First-principles data

When BaGeF4 [P4/mmm] is calculated with PBEsol (remark: doubtful: the cell is unstable against strain in DFT), the polycrystalline Young's modulus (Hill) is 44.80 GPa and the polycrystalline Poisson's ratio ν (Hill average) is 0.401.